Formula, Space group, System, Method, Specific surface energy [J m⁻²]
Cu6TaNbSe8, F-43m, (100) surface, DFT (r2SCAN), 0.5
Pd₅Se₂(1 1 1), C2/c, -, DFT (r2SCAN), 0.7
Cr3RhN, Pm-3m, (310) surface, DFT (r2SCAN), 2.2
PdTl₂Br₄(0 0 1), P4/mmm, -, r2SCAN+rVV10, 0.2